compound & symmetry & system & functional & remark & density of states within about 0.4 eV of the Fermi level [states/eV per atom] \\
\hline
TaNb5C2N4 & P1 & neutral N vacancy (site 3 of 4), 24-atom cell & DFT-PBEsol & - & 0.356 \\
rhombohedral GeSb$_{2}$Te$_{4}$ & R$\bar{3}$m, No. 166 & Bi at the Ge position, 1 in 4 & DFT-PBE & - & 0.462 \\
rhombohedral TaAlCSi & R3m, No. 160 & - & DFT-PBEsol & - & 0.274 \\
AuInO2 & R-3m & - & DFT (LDA) & - & 0.187 \\
trigonal Hf$_{2}$ZrTa$_{3}$N$_{6}$ & P3m1, No. 156 & O at the N position (site 6 of 6), 1 in 24 & r2SCAN+rVV10 & - & 0.288 \\
cubic Ag & Fm$\bar{3}$m, No. 225 & substitutional Mg atom, 1 in 27 & DFT-PBEsol & doubtful & 0.304 \\
cubic YB$_{6}$ & Pm$\bar{3}$m, No. 221 & neutral N interstitial defect, 28-atom cell & revTPSS & - & 0.150 \\
monoclinic HfZrNbN$_{3}$ & C2, No. 5 & - & DFT-PBE & - & 0.347 \\